{"formula": "hexagonal B2Nb", "sg": "P6/mmm", "case": "vacancy-assisted Bi migration, on the Nb sublattice, in a pair with one Nb vacancy", "xc": "RPBE on r²SCAN geometries", "remark": "not checked against measurements; activation energies built on it missed their lab check", "migration barrier within the (001) plane [eV]": 5.64, "upper bound on the migration barrier for three-dimensional diffusion [eV]": 7.40, "energy of the highest solute–vacancy exchange transition state above the lowest-energy solute–vacancy pair [eV]": 2.11}
{"formula": "orthorhombic CMo2", "sg": "Pbcn", "case": "vacancy-assisted In migration, Mo-site substitution plus Mo vacancy, a < c < b cell convention", "xc": "PBEsol on r²SCAN geometries", "remark": "not checked against measurements; activation energies built on it missed their lab check", "migration energy for three-dimensional diffusion [eV]": 3.26, "energy of the highest solute–vacancy exchange transition state above the lowest-energy solute–vacancy pair [eV]": 0.99}
{"formula": "cubic W", "sg": "Pm-3n", "case": "vacancy-assisted Sn migration, on the W sublattice, in a pair with one W vacancy", "xc": "optB86b-vdW on r²SCAN geometries", "remark": "not checked against measurements", "migration energy for three-dimensional diffusion [eV]": 3.27, "energy of the highest solute–vacancy exchange transition state above the lowest-energy solute–vacancy pair [eV]": 1.37, "solute–vacancy binding energy (positive = attractive) [eV]": 0.92}
{"formula": "cubic CHf", "sg": "Fm-3m", "case": "Hf vacancy migration, diffusion of a constituent element", "xc": "optB86b-vdW on r²SCAN geometries", "remark": "not checked against measurements; a lower path may be missing; activation energies built on it missed their lab check", "migration energy for three-dimensional diffusion [eV]": 4.77}
{"formula": "tetragonal NTi2", "sg": "P42/mnm", "case": "Ir hopping between interstitial positions", "xc": "RPBE on r²SCAN geometries", "remark": "not checked against measurements; a lower, disordered structure isn't counted", "activation energy for migration in the [001] direction [eV]": 0.46, "migration energy for three-dimensional diffusion [eV]": 1.90, "formation energy of the highest transition state for Ir migration, referenced to bulk Ir [eV]": 4.33}
{"formula": "interstitial B atom diffusing along the (101) twin boundary of MnP-prototype NiSi", "xc": "RPBE", "remark": "not checked against measurements; a path might leave an antisite behind", "migration barrier E_m, [010] direction [eV]": 1.34, "migration barrier E_m, [-101] direction [eV]": 1.34, "lowest-direction migration energy relative to bulk [eV]": 0.55, "migration barrier in the easiest direction minus the bulk's, plus the segregation energy [eV]": -1.36}
{"formula": "hexagonal NTa", "sg": "P-62m", "case": "vacancy-assisted In migration, on the Ta sublattice, in a pair with one Ta vacancy", "xc": "RPBE on r²SCAN geometries", "remark": "not checked against measurements; activation energies built on it missed their lab check", "migration barrier within the (001) plane [eV]": 4.20, "upper bound on the migration barrier for three-dimensional diffusion [eV]": 5.76, "energy of the highest solute–vacancy exchange transition state above the lowest-energy solute–vacancy pair [eV]": 0.57}
{"formula": "cubic NZr", "sg": "Fm-3m", "case": "vacancy-assisted Bi migration, on the Zr sublattice, in a pair with one Zr vacancy", "xc": "optB86b-vdW on r²SCAN geometries", "remark": "not checked against measurements; activation energies built on it missed their lab check", "migration energy for three-dimensional diffusion [eV]": 4.29, "energy of the highest solute–vacancy exchange transition state above the lowest-energy solute–vacancy pair [eV]": 2.10}